Relaxed structures from a DFT study of In on Ga's site at the P core of the Lomer edge dislocation in GaP (F-43m)

They can include metastable forms and reference structures, such as a clean host or a free molecule. Learned potentials proposed many of the starting structures, and made any amorphous part.

The defect in the dipole's cell (Ga279InP280, charge +2), relaxed in r2SCAN:
560
Lattice="19.1433 -19.3605 -1.9294 19.1434 19.3605 1.9258 0 0 15.4207" pbc="T T T"
Ga 19.175 -17.296 -0.001
P 21.189 -15.915 -0.004
P 17.387 -15.841 0.005
Ga 19.664 -11.765 -0.004
Ga 23.499 -11.81 -0.005
Ga 15.914 -11.665 -0.003
Ga 12.148 -11.501 -0.003
P 25.495 -10.464 -0.004
P 21.601 -10.388 -0.005
P 14.08 -10.254 -0.004
P 17.824 -10.329 -0.005
P 10.208 -10.246 -0.001
Ga 8.281 -6.414 0.002
Ga 12.126 -6.413 -0.004
Ga 15.884 -6.302 -0.007
Ga 19.607 -6.223 -0.004
Ga 23.46 -6.211 -0.003
Ga 27.381 -6.135 -0.003
Ga 31.318 -6.137 -0.002
P 10.205 -5.169 -0.001
P 6.453 -5.019 0.003
P 13.957 -5.017 -0.005
P 17.67 -4.838 -0.003
P 21.479 -4.827 -0.003
P 25.361 -4.772 -0.003
P 33.339 -4.777 -0.003
P 29.348 -4.666 -0.003
Ga 8.986 -1.202 0
Ga 11.418 -1.204 -0.001
Ga 5.317 -0.79 0
Ga 15.101 -0.791 -0.002
Ga 1.479 -0.713 -0.001
Ga 18.956 -0.714 -0.001
Ga 22.839 -0.668 -0.002
Ga 35.91 -0.667 -0.004
Ga 26.792 -0.571 -0.002
In 31.985 -0.601 -0.003
P 18.781 -18.643 1.924
Ga 21.401 -14.55 1.924
Ga 17.595 -14.491 1.932
P 23.411 -13.207 1.923
P 19.551 -13.128 1.926
P 15.837 -12.986 1.925
Ga 10.207 -8.959 1.926
Ga 14.077 -8.963 1.923
Ga 17.833 -8.991 1.922
Ga 21.609 -9 1.923
Ga 25.489 -9.032 1.924
P 8.27 -7.701 1.929
P 12.145 -7.7 1.924
P 15.951 -7.616 1.922
P 19.699 -7.589 1.923
P 23.538 -7.615 1.924
P 27.418 -7.572 1.926
Ga 10.196 -3.896 1.926
Ga 6.555 -3.711 1.932
Ga 13.849 -3.708 1.921
Ga 17.481 -3.484 1.924
Ga 21.298 -3.453 1.925
Ga 25.231 -3.374 1.925
Ga 33.478 -3.408 1.949
Ga 29.334 -3.259 1.947
P 8.449 -2.439 1.926
P 11.953 -2.443 1.928
P 4.902 -2.126 1.927
P 15.509 -2.127 1.926
P 19.295 -2.062 1.926
P 23.152 -2.031 1.925
P 35.546 -2.031 1.922
P 27.158 -1.928 1.926
Ga 7.863 1.826 1.926
Ga 12.545 1.821 1.929
Ga 3.888 2.015 1.927
Ga 16.528 2.009 1.928
Ga 20.391 2.059 1.928
Ga 24.176 2.122 1.927
Ga 34.558 2.157 1.945
Ga 27.687 2.599 1.938
Ga 30.989 2.6 1.928
P 10.207 2.974 1.927
P 5.995 3.323 1.924
P 14.419 3.315 1.93
P 18.374 3.438 1.93
P 22.193 3.495 1.928
P 25.744 3.79 1.932
P 32.944 3.781 1.924
P 29.339 4.145 1.936
Ga 8.271 7.41 1.926
Ga 12.144 7.409 1.928
Ga 16.058 7.545 1.929
Ga 19.896 7.586 1.93
Ga 23.643 7.695 1.929
Ga 27.409 7.861 1.927
P 10.208 8.873 1.927
P 14.063 8.894 1.928
P 17.96 8.963 1.93
P 21.733 9.028 1.93
P 25.477 9.107 1.928
Ga 16.1 13.145 1.928
Ga 19.949 13.136 1.928
Ga 23.669 13.056 1.93
P 18.078 14.533 1.927
P 21.886 14.522 1.927
P 31.523 -2.019 2.037
Ga 15.884 -6.301 3.848
P 34.042 0.793 3.849
P 30.471 1.3 3.849
Ga 19.165 -17.298 3.852
P 17.365 -15.86 3.851
P 21.181 -15.918 3.85
Ga 19.665 -11.764 3.853
Ga 23.499 -11.81 3.851
Ga 15.913 -11.664 3.852
Ga 12.149 -11.497 3.855
P 25.495 -10.464 3.852
P 21.601 -10.387 3.851
P 14.08 -10.251 3.852
P 17.823 -10.329 3.85
P 10.208 -10.245 3.855
Ga 8.281 -6.414 3.856
Ga 12.127 -6.412 3.851
Ga 19.607 -6.222 3.851
Ga 23.46 -6.211 3.852
Ga 27.376 -6.144 3.859
Ga 31.32 -6.143 3.857
P 10.206 -5.169 3.854
P 6.453 -5.018 3.858
P 13.957 -5.016 3.85
P 17.67 -4.837 3.852
P 21.478 -4.826 3.852
P 25.361 -4.773 3.852
P 33.352 -4.8 3.87
P 29.341 -4.684 3.868
Ga 8.983 -1.201 3.855
Ga 11.416 -1.203 3.854
Ga 5.308 -0.789 3.855
Ga 15.101 -0.791 3.853
Ga 1.457 -0.712 3.854
Ga 18.957 -0.714 3.854
Ga 22.841 -0.67 3.853
Ga 35.862 -0.668 3.85
Ga 26.788 -0.574 3.853
Ga 31.909 -0.581 3.883
P 7.418 0.504 3.852
P 12.993 0.497 3.857
P 3.51 0.669 3.853
P 16.904 0.665 3.856
P 20.778 0.715 3.855
P 24.662 0.79 3.854
P 28.229 1.302 3.852
Ga 10.207 4.446 3.855
Ga 6.157 4.71 3.853
Ga 14.255 4.704 3.857
Ga 18.158 4.804 3.857
Ga 21.974 4.853 3.856
Ga 25.653 5.105 3.86
Ga 33.042 5.101 3.851
Ga 29.346 5.386 3.862
P 8.25 5.961 3.854
P 12.165 5.96 3.855
P 16.147 6.146 3.858
P 20.014 6.219 3.858
P 23.716 6.376 3.858
P 27.412 6.588 3.858
P 31.284 6.584 3.854
Ga 10.207 10.318 3.855
Ga 14.07 10.326 3.856
Ga 17.951 10.353 3.856
Ga 21.723 10.366 3.858
Ga 25.478 10.397 3.856
P 16.023 11.739 3.856
P 23.605 11.743 3.857
P 12.139 11.787 3.855
P 19.858 11.768 3.856
Ga 18.259 15.907 3.855
Ga 22.074 15.877 3.855
P 20.262 17.299 3.852
P 18.779 -18.643 5.779
Ga 21.397 -14.552 5.778
Ga 17.585 -14.503 5.778
P 23.408 -13.209 5.777
P 19.544 -13.134 5.777
P 15.837 -12.987 5.779
Ga 10.207 -8.956 5.782
Ga 14.078 -8.96 5.778
Ga 17.833 -8.99 5.777
Ga 21.61 -8.998 5.778
Ga 25.487 -9.035 5.781
P 8.27 -7.699 5.784
P 12.146 -7.698 5.779
P 15.952 -7.614 5.777
P 19.699 -7.589 5.778
P 23.538 -7.614 5.779
P 27.416 -7.578 5.784
Ga 10.196 -3.896 5.782
Ga 6.554 -3.711 5.787
Ga 13.849 -3.708 5.776
Ga 17.481 -3.484 5.779
Ga 21.298 -3.453 5.78
Ga 25.231 -3.375 5.78
Ga 33.475 -3.38 5.784
Ga 29.349 -3.233 5.784
P 8.449 -2.439 5.782
P 11.952 -2.442 5.783
P 4.901 -2.126 5.782
P 15.509 -2.127 5.782
P 19.295 -2.063 5.781
P 23.153 -2.031 5.781
P 35.549 -2.032 5.779
P 27.157 -1.927 5.78
P 31.547 -1.933 5.798
Ga 7.86 1.826 5.781
Ga 12.545 1.821 5.784
Ga 3.882 2.014 5.781
Ga 16.529 2.009 5.783
Ga 20.393 2.058 5.782
Ga 24.179 2.12 5.782
Ga 34.526 2.124 5.778
Ga 27.701 2.58 5.781
Ga 31.001 2.58 5.778
P 10.206 2.974 5.782
P 5.991 3.322 5.779
P 14.42 3.315 5.785
P 18.376 3.437 5.784
P 22.196 3.494 5.783
P 25.758 3.778 5.782
P 32.944 3.778 5.778
P 29.351 4.128 5.781
Ga 8.271 7.409 5.782
Ga 12.144 7.408 5.783
Ga 16.058 7.545 5.785
Ga 19.896 7.585 5.785
Ga 23.642 7.696 5.786
Ga 27.408 7.865 5.785
P 10.207 8.872 5.782
P 14.063 8.893 5.783
P 17.96 8.963 5.785
P 21.732 9.029 5.786
P 25.476 9.11 5.785
Ga 16.109 13.132 5.791
Ga 19.951 13.136 5.784
Ga 23.669 13.057 5.785
P 18.08 14.531 5.783
P 21.887 14.522 5.783
Ga 19.165 -17.298 7.707
P 17.365 -15.86 7.706
P 21.181 -15.918 7.705
Ga 19.664 -11.764 7.702
Ga 23.497 -11.812 7.705
Ga 15.913 -11.664 7.705
Ga 12.149 -11.498 7.706
P 25.493 -10.468 7.706
P 21.601 -10.388 7.704
P 14.08 -10.251 7.705
P 17.823 -10.329 7.704
P 10.208 -10.245 7.708
Ga 8.281 -6.413 7.712
Ga 12.127 -6.412 7.707
Ga 15.884 -6.301 7.704
Ga 19.608 -6.222 7.706
Ga 23.46 -6.211 7.707
Ga 27.38 -6.137 7.707
Ga 31.321 -6.137 7.708
P 10.205 -5.168 7.71
P 6.453 -5.018 7.714
P 13.957 -5.016 7.706
P 17.67 -4.837 7.707
P 21.479 -4.826 7.708
P 25.362 -4.773 7.708
P 33.344 -4.78 7.708
P 29.35 -4.667 7.708
Ga 8.983 -1.2 7.71
Ga 11.415 -1.203 7.709
Ga 5.307 -0.789 7.71
Ga 15.101 -0.791 7.709
Ga 1.456 -0.712 7.71
Ga 18.958 -0.714 7.709
Ga 22.841 -0.67 7.709
Ga 35.862 -0.669 7.706
Ga 26.789 -0.575 7.708
Ga 31.917 -0.574 7.707
P 7.417 0.504 7.707
P 12.993 0.497 7.713
P 3.508 0.669 7.708
P 16.904 0.665 7.712
P 20.779 0.715 7.71
P 24.663 0.789 7.709
P 34.042 0.792 7.706
P 28.232 1.3 7.708
P 30.473 1.3 7.707
Ga 10.206 4.445 7.71
Ga 6.155 4.709 7.707
Ga 14.256 4.703 7.712
Ga 18.159 4.803 7.712
Ga 21.976 4.852 7.711
Ga 25.659 5.098 7.709
Ga 33.043 5.098 7.706
Ga 29.352 5.373 7.707
P 8.249 5.96 7.708
P 12.165 5.958 7.71
P 16.148 6.145 7.712
P 20.016 6.217 7.712
P 23.721 6.371 7.711
P 27.418 6.58 7.709
P 31.284 6.58 7.706
Ga 10.207 10.315 7.711
Ga 14.07 10.323 7.712
Ga 17.954 10.349 7.714
Ga 21.722 10.368 7.713
Ga 25.477 10.401 7.711
P 16.027 11.731 7.716
P 23.603 11.745 7.713
P 12.139 11.782 7.713
P 19.857 11.768 7.712
Ga 18.26 15.907 7.709
Ga 22.074 15.878 7.71
P 20.261 17.299 7.708
P 18.781 -18.642 9.635
Ga 21.4 -14.551 9.632
Ga 17.595 -14.491 9.625
P 23.411 -13.208 9.632
P 19.551 -13.128 9.629
P 15.837 -12.986 9.632
Ga 10.207 -8.959 9.636
Ga 14.077 -8.963 9.633
Ga 17.833 -8.991 9.632
Ga 21.609 -9 9.632
Ga 25.487 -9.035 9.632
P 8.27 -7.701 9.639
P 12.145 -7.7 9.634
P 15.951 -7.616 9.632
P 19.699 -7.589 9.633
P 23.537 -7.615 9.634
P 27.416 -7.578 9.631
Ga 10.196 -3.896 9.637
Ga 6.554 -3.71 9.643
Ga 13.849 -3.707 9.632
Ga 17.481 -3.484 9.635
Ga 21.298 -3.453 9.635
Ga 25.231 -3.375 9.636
Ga 33.475 -3.38 9.632
Ga 29.349 -3.233 9.632
P 8.449 -2.439 9.636
P 11.952 -2.442 9.638
P 4.901 -2.126 9.638
P 15.509 -2.126 9.637
P 19.295 -2.062 9.637
P 23.153 -2.031 9.636
P 35.549 -2.032 9.634
P 27.157 -1.927 9.636
P 31.547 -1.933 9.616
Ga 7.86 1.826 9.636
Ga 12.545 1.821 9.639
Ga 3.882 2.014 9.636
Ga 16.529 2.009 9.639
Ga 20.393 2.058 9.638
Ga 24.179 2.12 9.637
Ga 34.526 2.124 9.633
Ga 27.701 2.58 9.634
Ga 31.001 2.58 9.637
P 10.206 2.974 9.637
P 5.991 3.322 9.634
P 14.42 3.315 9.641
P 18.376 3.437 9.64
P 22.196 3.494 9.639
P 25.758 3.778 9.636
P 32.944 3.778 9.634
P 29.351 4.128 9.634
Ga 8.27 7.407 9.636
Ga 12.144 7.406 9.638
Ga 16.059 7.543 9.64
Ga 19.899 7.582 9.64
Ga 23.642 7.696 9.636
Ga 27.408 7.865 9.632
P 10.207 8.869 9.637
P 14.064 8.89 9.638
P 17.963 8.957 9.64
P 21.733 9.028 9.639
P 25.476 9.109 9.636
Ga 16.103 13.142 9.638
Ga 19.95 13.136 9.639
Ga 23.669 13.057 9.641
P 18.079 14.532 9.637
P 21.885 14.522 9.638
P 33.352 -4.8 11.545
P 29.341 -4.684 11.548
Ga 31.909 -0.581 11.531
Ga 19.175 -17.296 11.559
P 21.189 -15.916 11.56
P 17.387 -15.841 11.552
Ga 19.664 -11.765 11.559
Ga 23.499 -11.81 11.56
Ga 15.914 -11.665 11.56
Ga 12.148 -11.501 11.563
P 25.495 -10.464 11.562
P 21.601 -10.388 11.56
P 14.08 -10.254 11.561
P 17.824 -10.329 11.56
P 10.208 -10.246 11.564
Ga 8.281 -6.415 11.567
Ga 12.127 -6.413 11.562
Ga 15.884 -6.302 11.559
Ga 19.607 -6.223 11.561
Ga 23.459 -6.211 11.562
Ga 27.376 -6.144 11.555
Ga 31.32 -6.143 11.559
P 10.206 -5.169 11.565
P 6.453 -5.019 11.569
P 13.957 -5.017 11.56
P 17.67 -4.838 11.562
P 21.478 -4.827 11.563
P 25.361 -4.774 11.562
Ga 8.983 -1.201 11.566
Ga 11.416 -1.203 11.564
Ga 5.308 -0.789 11.566
Ga 15.101 -0.791 11.564
Ga 1.457 -0.712 11.566
Ga 18.957 -0.714 11.564
Ga 22.841 -0.67 11.564
Ga 35.862 -0.668 11.562
Ga 26.788 -0.574 11.564
P 7.418 0.504 11.563
P 12.993 0.497 11.568
P 3.51 0.669 11.563
P 16.904 0.665 11.567
P 20.778 0.715 11.566
P 24.662 0.79 11.565
P 34.042 0.793 11.562
P 28.229 1.302 11.563
P 30.471 1.3 11.566
Ga 10.207 4.446 11.565
Ga 6.156 4.709 11.562
Ga 14.255 4.703 11.568
Ga 18.158 4.803 11.567
Ga 21.974 4.852 11.566
Ga 25.653 5.105 11.558
Ga 33.042 5.101 11.56
Ga 29.346 5.386 11.553
P 8.25 5.96 11.564
P 12.165 5.959 11.566
P 16.147 6.145 11.568
P 20.015 6.218 11.568
P 23.716 6.376 11.563
P 27.412 6.588 11.559
P 31.284 6.584 11.559
Ga 10.207 10.315 11.563
Ga 14.071 10.323 11.564
Ga 17.955 10.349 11.565
Ga 21.723 10.366 11.567
Ga 25.479 10.397 11.566
P 16.027 11.731 11.56
P 23.605 11.742 11.567
P 12.139 11.782 11.562
P 19.858 11.767 11.566
Ga 18.26 15.907 11.565
Ga 22.074 15.878 11.566
P 20.261 17.299 11.564
P 31.523 -2.019 13.378
P 18.811 -18.64 13.49
Ga 21.401 -14.55 13.488
Ga 17.593 -14.493 13.489
P 23.412 -13.207 13.488
P 19.55 -13.129 13.488
P 15.839 -12.985 13.489
Ga 10.207 -8.959 13.492
Ga 14.077 -8.963 13.488
Ga 17.833 -8.991 13.487
Ga 21.609 -9 13.488
Ga 25.489 -9.032 13.49
P 8.27 -7.701 13.494
P 12.145 -7.701 13.49
P 15.951 -7.616 13.487
P 19.699 -7.589 13.489
P 23.538 -7.615 13.489
P 27.418 -7.572 13.489
Ga 10.196 -3.896 13.492
Ga 6.555 -3.711 13.497
Ga 13.849 -3.708 13.486
Ga 17.481 -3.484 13.49
Ga 21.298 -3.453 13.491
Ga 25.231 -3.374 13.491
Ga 33.478 -3.408 13.466
Ga 29.334 -3.259 13.469
P 8.449 -2.439 13.492
P 11.952 -2.443 13.493
P 4.902 -2.126 13.493
P 15.509 -2.127 13.492
P 19.295 -2.063 13.492
P 23.152 -2.031 13.492
P 35.546 -2.031 13.491
P 27.157 -1.928 13.49
Ga 7.863 1.826 13.491
Ga 12.545 1.82 13.494
Ga 3.888 2.015 13.49
Ga 16.528 2.009 13.494
Ga 20.391 2.059 13.493
Ga 24.176 2.122 13.492
Ga 34.558 2.157 13.466
Ga 27.687 2.599 13.477
Ga 30.989 2.6 13.486
P 10.207 2.974 13.493
P 5.995 3.323 13.489
P 14.419 3.315 13.496
P 18.374 3.437 13.495
P 22.193 3.495 13.494
P 25.745 3.79 13.486
P 32.944 3.781 13.488
P 29.339 4.145 13.479
Ga 8.271 7.409 13.492
Ga 12.144 7.408 13.493
Ga 16.058 7.545 13.495
Ga 19.896 7.585 13.496
Ga 23.643 7.695 13.493
Ga 27.409 7.861 13.491
P 10.207 8.873 13.492
P 14.063 8.893 13.494
P 17.96 8.962 13.495
P 21.733 9.028 13.495
P 25.477 9.107 13.493
Ga 16.109 13.132 13.485
Ga 19.951 13.136 13.494
Ga 23.67 13.056 13.496
P 18.08 14.531 13.491
P 21.887 14.521 13.492
P 7.423 0.505 15.418
P 12.993 0.497 15.423
P 3.522 0.67 15.418
P 16.904 0.665 15.422
P 20.777 0.716 15.421
P 24.66 0.791 15.42
P 34.169 0.866 15.416
P 28.187 1.339 15.418
P 30.406 1.367 15.418
Ga 10.207 4.446 15.42
Ga 6.157 4.71 15.418
Ga 14.255 4.704 15.423
Ga 18.158 4.804 15.422
Ga 21.974 4.853 15.422
Ga 25.656 5.102 15.419
Ga 33.046 5.1 15.416
Ga 29.349 5.375 15.418
P 8.25 5.962 15.419
P 12.165 5.96 15.421
P 16.147 6.146 15.423
P 20.014 6.219 15.423
P 23.718 6.374 15.421
P 27.416 6.583 15.419
P 31.284 6.58 15.416
Ga 10.207 10.318 15.42
Ga 14.07 10.326 15.421
Ga 17.951 10.353 15.423
Ga 21.723 10.366 15.423
Ga 25.478 10.397 15.421
P 16.023 11.739 15.421
P 23.605 11.742 15.423
P 12.139 11.787 15.42
P 19.858 11.768 15.422
Ga 18.259 15.907 15.419
Ga 22.074 15.876 15.42
P 20.263 17.299 15.419
